Formula & Space group & System & Method & Remark & Defect formation energy [eV] \\
\hline
Sn$_{2}$Si$_{5}$C$_{6}$Ge & P1, #1 & neutral Ge self-interstitial, 28 atoms per supercell, pure elements as reference & LDA & doubtful: it includes the strain energy of another functional's geometry & 4.90 \\
Ni8CuSn2Sb & Cm & neutral Sb-on-Cu antisite, 48-atom cell, from the pure elements & SOGGA11 & doubtful: it includes the strain energy of another functional's geometry & 2.25 \\
Mg-Y-Pd compound MgYPd$_{2}$ & P4/mmm, #123 & neutral Mg monovacancy, 32 atoms per supercell, pure elements as reference & r2SCAN & - & 1.96 \\
strontium magnesium indium germanide SrMg$_{2}$InGe & I4mm, #107 & neutral Sr monovacancy, 25 atoms per supercell, pure elements as reference & MACE-MPA-0 (machine-learned potential) & - & 2.47 \\
Rh-Pt-Ga compound Rh$_{6}$PtGa & C2/m, #12 & neutral antisite Pt on the Ga sublattice, 32 atoms per supercell, pure elements as reference & PBEsol & - & 1.08 \\
Sc-Hf-Ga compound Sc$_{2}$HfGa$_{5}$ & I4mm, #107 & neutral antisite Ga on the Hf sublattice, 64 atoms per supercell, pure elements as reference & HSE06 & doubtful: it includes the strain energy of another functional's geometry & 1.20 \\
HgGa$_{2}$Se$_{3}$Te & P1, #1 & neutral Ga monovacancy (site 2 of 2), 35 atoms per supercell, pure elements as reference & PBEsol & - & 2.76 \\
SrAsH & R3m & neutral As vacancy, 36-atom cell, from the pure elements & rMS-RPBEl & doubtful: it includes the strain energy of another functional's geometry & 1.91 \\
In$_{2}$Al$_{4}$PSb$_{5}$ & P1, #1 & neutral Sb monovacancy (site 1 of 5), 24 atoms per supercell, pure elements as reference & PBEsol & - & 2.86 \\
InGa$_{7}$PSb$_{7}$ & Cm, #8 & neutral Sb monovacancy (site 3 of 7), 32 atoms per supercell, pure elements as reference & LDA & doubtful: it includes the strain energy of another functional's geometry & 2.95 \\
Ca-Au-Zn-Al compound Ca$_{2}$Au$_{3}$Zn$_{4}$Al & P$\bar{4}$m2, #115 & neutral antisite Al on the Au sublattice (5-fold site), 30 atoms per supercell, pure elements as reference & HSE06 & doubtful: it includes the strain energy of another functional's geometry & 1.06 \\
Y-Rh-Au compound YRhAu$_{2}$ & P4/mmm, #123 & neutral antisite Rh on the Au sublattice, 32 atoms per supercell, pure elements as reference & HSE06 & doubtful: it includes the strain energy of another functional's geometry & -0.49 \\
Pt-Pd-Au compound PtPd$_{3}$Au$_{2}$ & P4/mmm, #123 & neutral antisite Pt on the Au sublattice, 24 atoms per supercell, pure elements as reference & r²SCAN-L & doubtful: it includes the strain energy of another functional's geometry & 0.13 \\
cesium gold bromide Cs$_{2}$AuBr$_{7}$ & I4/mmm, #139 & neutral Br self-interstitial, 30 atoms per supercell, pure elements as reference & LDA & doubtful: it includes the strain energy of another functional's geometry & -0.20 \\
Np-Pt compound NpPt$_{3}$ & P6$_{3}$/mmc, #194 & neutral Np monovacancy (site 1 of 2), supercell of 32 atoms, under neptunium-rich conditions & PBEsol+D3(BJ)-ATM & doubtful: it includes the strain energy of another functional's geometry & 3.76 \\
iron aluminum silicide Fe$_{5}$Al$_{4}$Si & P4/mmm, #123 & neutral antisite Si on the Al sublattice (8-fold site), 40 atoms per supercell, pure elements as reference & PET-OMat-S (machine-learned potential) & - & -0.64 \\